DFT results

When the reaction C10H23Si* + H2 → C10H24Si + H* at a full inhibitor layer of (dimethylamino)dimethyl(octyl)silane (bound by SiMe2(nOct)(NMe2) + H* → SiC10H23* + C2H7N; 0.7 per nm²) on methylated a-SiO$_2$ (SiOCH model) with 2.8 Si-CH$_3$ and 1.4 OH per nm² (1.45 nm² supercell, gas pressure 10 Pa) is calculated with transition-state theory on optB88-vdW//r2SCAN+rVV10 (remark: r2SCAN+rVV10 missed its lab check on layers' densities and losses; crowded by its periodic images; one patch of a glass that a learned potential made; the slab may have a lower form), the log10 of the net rate per site in s⁻¹, ignoring competing reactions (150 °C) is -26.9, the log10 of the net rate per site in s⁻¹, ignoring competing reactions (250 °C) is -21.1, the log10 of the net rate per site in s⁻¹, ignoring competing reactions (350 °C) is -17.2 and the log10 of the net rate per site in s⁻¹, ignoring competing reactions (450 °C) is -14.4.

When the reaction Hf(NEtMe)4 → HfC12H32N4(H)* (in which the surface's O-H bond parts, with what it took from the surface in brackets; Hf(NEtMe)4 = tetrakis(ethylmethylamido)hafnium) at a full inhibitor layer of butanethiol (bound by BuSH + OH* → C4H9S* + H2O; 3.3 per nm²), less one molecule per cell, on a-HfO$_2$ (6.7 OH/nm²) (1.19 nm² supercell, gas pressure 10 Pa) is calculated with transition-state theory on rev-vdW-DF2//r2SCAN+rVV10 (remark: not checked against measurements; from a constrained structure, not a true saddle; one patch of a glass that a learned potential made; the product can fall back, so it assumes a further step that takes 1 s; with estimated vibrations), the log10 of the net rate per site in s⁻¹, ignoring competing reactions (150 °C) is -2.8, the log10 of the net rate per site in s⁻¹, ignoring competing reactions (250 °C) is -5.8 and the log10 of the net rate per site in s⁻¹, ignoring competing reactions (350 °C) is -7.8.

We ran transition-state theory on optB88-vdW//r2SCAN+rVV10 on the reaction Mo(C6H6)2 → C12H11Mo* + H* (by C-H scission) at a full inhibitor layer of aniline (bound by aniline → C6H6N* + ½ H2; 2.7 per nm²), less one molecule per cell, on bare W(110) (1.48 nm² cell, gas at 10 Pa) (remark: not checked against measurements; a by-product's leaving isn't counted; a spectator ligand has slipped on or left its metal; a structure isn't fully relaxed; an unconfirmed saddle; other bonds change too; with estimated vibrations) and found that its log10 of the net rate per site in s⁻¹, ignoring competing reactions (150 °C) is 4.2, its log10 of the net rate per site in s⁻¹, ignoring competing reactions (250 °C) is 4.2 and its log10 of the net rate per site in s⁻¹, ignoring competing reactions (350 °C) is 4.1.

When the reaction [C8H17S]* + Hf(NMe2)4 → NMe2* + [C8H17S]Hf(NMe2)3 (Hf(NMe2)4 = tetrakis(dimethylamido)hafnium) at a full inhibitor layer of 1-octanethiol (bound by OctSH → C8H17S* + ½ H2; 5.7 per nm²), less one molecule per cell, on bare Ru(0001) slab (1.57 nm² supercell, gas pressure 10 Pa) is calculated with transition-state theory on optB88-vdW//r2SCAN+rVV10 (remark: not checked against measurements; from a constrained structure, not a true saddle; the final products' energy is unknown; the reference layer relaxed to a lower form; with estimated vibrations), the log10 of the net rate per site in s⁻¹, ignoring competing reactions (150 °C) is -55.0, the log10 of the net rate per site in s⁻¹, ignoring competing reactions (250 °C) is -45.8 and the log10 of the net rate per site in s⁻¹, ignoring competing reactions (350 °C) is -39.5.

We ran transition-state theory on r2SCAN+rVV10 on the reaction Ru(EtCp)2 → C14H17Ru* + H* (by C-H scission; Ru(EtCp)2 = bis(ethylcyclopentadienyl)ruthenium) at a full inhibitor layer of butanethiol (bound by BuSH → C4H9S* + ½ H2; 5.9 per nm²), less one molecule per cell, on bare Cu(100) slab (1.01 nm² supercell, gas pressure 10 Pa) (remark: not checked against measurements; a higher saddle may lie on the way; a surface atom is drawn up, over an unknown barrier; assumes that the H is carried off; crowded by its periodic images; the reference layer relaxed to a lower form; with estimated vibrations) and found that its log10 of the net rate per site in s⁻¹, ignoring competing reactions (150 °C) is -22.3, its log10 of the net rate per site in s⁻¹, ignoring competing reactions (250 °C) is -18.2 and its log10 of the net rate per site in s⁻¹, ignoring competing reactions (350 °C) is -15.4.

We ran transition-state theory on rev-vdW-DF2//r2SCAN+rVV10 on the reaction [C6H4N3]* + Mo(CO)6 → [C6H4N3]Mo(CO)5* + CO at a full inhibitor layer of benzotriazole (bound by benzotriazole → C6H4N3* + ½ H2; 5.0 per nm²), less one molecule per cell, on bare TiN(100) (1.78 nm² cell, gas at 10 Pa) (remark: not checked against measurements; from a constrained structure, not a true saddle; the final products' energy is unknown; with estimated vibrations) and found that its log10 of the net rate per site in s⁻¹, ignoring competing reactions (150 °C) is -53.2, its log10 of the net rate per site in s⁻¹, ignoring competing reactions (250 °C) is -43.4 and its log10 of the net rate per site in s⁻¹, ignoring competing reactions (350 °C) is -36.7.

When the reaction N-H* + RuCp2 → N-Ru(C5H5)* + CpH (RuCp2 = bis(cyclopentadienyl)ruthenium) on (0001) surface of β-Si$_3$N$_4$ bearing 6.0 chlorine atoms and 6.0 NH groups per square nanometer (1.50 nm² supercell, gas pressure 10 Pa) is calculated with transition-state theory on rev-vdW-DF2//r2SCAN+rVV10 (remark: this method missed its lab check on sticking probabilities; a higher saddle may lie on the way), the log10 of the net rate per site in s⁻¹, ignoring competing reactions (150 °C) is -50.2, the log10 of the net rate per site in s⁻¹, ignoring competing reactions (250 °C) is -40.6, the log10 of the net rate per site in s⁻¹, ignoring competing reactions (350 °C) is -34.0 and the log10 of the net rate per site in s⁻¹, ignoring competing reactions (450 °C) is -29.2.